Y₃AuCu₂ (P4/mmm, tetragonal) by optB88-vdW => atomic volume 22 A^3/atom
Sc2PbSnO6 (R3), +1% biaxial strain in the (0001) plane by optB88-vdW => energy relative to the unstrained structure 2.210 meV per atom, mean in-plane normal stress in the tension-positive convention 2.860 GPa
CoMo3 (Immm), -0.5% uniaxial strain along [001] by DFT (PBEsol) (remark: without LO-TO splitting) => top zone-centre optical mode 272 cm^-1
ordered Hf₀.₅Zr₀.₅GeO₄ (Cm, monoclinic), 20 GPa by optB88-vdW => atomic volume 11 A^3/atom
MgZn₂Se₃ (P3m1, trigonal) by r2SCAN meta-GGA => lattice parameter along the a axis 4.065 Å, lattice parameter c 9.998 Å, crystal density 4.550 g/cm^3, mean nearest-neighbour (NN) spacing 2.469 Å
HfSnO₄ (Cmmm, orthorhombic), -3% equibiaxial strain in (001) by DFT-LDA => computed smallest valence-to-conduction band gap at the same k-point 2.317 eV
B₄N₂PAs (P3m1, trigonal) by r2SCAN meta-GGA => atomic volume 9 A^3/atom
BaCuGa (P6̄m2, hexagonal) by HISS (remark: without LO-TO splitting) => top zone-centre optical mode 142 cm^-1
V₂Ga (I4/mmm, tetragonal) by r2SCAN+D3(BJ) => E_form -0.3 eV/atom
ordered Sn₀.₄₃₇₅Ge₀.₅₆₂₅ (P3m1, trigonal) by r2SCAN meta-GGA => atomic volume 28 A^3/atom
MnIr₅ (Cmmm, orthorhombic) by DFT (PBEsol) => E_form -0.1 eV/atom
silicon (Pbam, orthorhombic) by PET-OMAD-S (machine-learned potential) => κ_l,avg (300 K) 42.31 W/mK, direction-averaged lattice contribution to the thermal conductivity at room temperature with every element isotopically pure 43.43 W/mK [experiment: Si (fcc, Fd-3m): thermal conductivity = 148 W/(m K) (298 K)]
Nb3CuAu2Zn6 (Cmmm), -2.4% uniaxial strain along [010] by CHGNet 0.3.0 (machine-learned potential) (remark: without LO-TO splitting) => top zone-centre optical mode 184 cm^-1
KTlPb₂Br₆ (R3, rhombohedral) by DFT (PBEsol) => softest optical mode frequency at q = 0 (negative if unstable) 31.17 cm^-1, direction-averaged optical dielectric constant 4.616, isotropically averaged refractive index n(λ → ∞) 2.149
Cs₂CdTe₂ (Ibam, orthorhombic), fixed Fr₂CdTe₂ cell by DFT (PBEsol) (remark: without LO-TO splitting) => top zone-centre optical mode 151 cm^-1
Nb2W5 (R-3m) by PET-MAD-S 1.6 (machine-learned potential) (remark: without LO-TO splitting) => top zone-centre optical mode 207 cm^-1
ZrTaAlC (P6̄m2, hexagonal) by revTPSS => atomic volume 15 A^3/atom
Ti₃S₃Se₂Te (P3m1, trigonal) by rVV10 => bulk modulus K 38 GPa
CaAuLi (Imm2, orthorhombic), 3 GPa by HSE06 hybrid DFT (remark: without LO-TO splitting) => top zone-centre optical mode 389 cm^-1
Zr₂CO (Pmma, orthorhombic) by r2SCAN meta-GGA => electronic DOS in a window of about ±0.2 eV centered on the Fermi energy 0.258 states/eV per atom
Mg3Y3PdSi2 (P-62m) by r2SCAN meta-GGA => E_form -0.7 eV/atom
ZrZnGa₂ (P4/mmm, tetragonal) by SevenNet-l3i5 (machine-learned potential) => bulk modulus K 100 GPa
Sc2ZrZn (P4/mmm) by r2SCAN meta-GGA => E_form -0.2 eV/atom
AgCuZnAl (P4mm, tetragonal) by r2SCAN meta-GGA => electronic DOS in a window of about ±0.2 eV centered on the Fermi energy 0.176 states/eV per atom, average Fermi velocity 11.75 10⁵ m/s, intraband plasma frequency ω_p (isotropic average) 7.402 eV, basal-plane Drude plasma energy ħω_p 7.784 eV, ω_p ∥ c 6.574 eV, bulk resistivity × MFP, directional mean 11.86 10⁻¹⁶ Ω m²